At the PET-OMat-S (machine-learned potential) level, HfAu₂ [I4/mmm, no. 139] shows a formation enthalpy of -0.61 eV per atom.

According to BLYP, TaMoSi [Cmcm] has a DOS near EF (about ±0.2 eV) of 0.515 states/eV per atom.

According to MACE-MPA-0 (machine-learned potential), Ba₂ScZrO₆ [Fm3̄m, no. 225] has a mean atomic volume of 15.2 A^3/atom.

At the QSGW level, SrCa₂SSe₂ [Immm, no. 71] (-3.6% biaxial strain in the (001) plane) shows a theoretical Eg^dir of 4.474 eV.

At the PET-MAD-S 1.6 (machine-learned potential) level, K2PbBr4 [C2/m] shows a bulk modulus of 15 GPa.

According to DFT-LDA, NaRh₃B [P6/mmm, no. 191] (remark: doubtful: it includes the strain energy of another functional's geometry) has a formation enthalpy of -0.03 eV per atom.

According to BEEF-vdW, Ti₂RuCu [Fm3̄m, no. 225] has an elastic stiffness coefficient c44 of 73.59 GPa, an isotropically averaged Drude plasma energy of 3.877 eV, a bulk resistivity × MFP, directional mean of 10.72 10⁻¹⁶ Ω m² and a Poisson's ratio (Voigt–Reuss–Hill average) of 0.383.

At the PBEsol+SOC level, NiPtF₆ [R3̄, no. 148] shows a magnetization M of 0.25 μB per atom. In the lab, NiPtF6 (R-3) shows a saturation moment per atom of 0.136 μB (LiSbF6 type, 4.2 K, magnetization vs 1/H).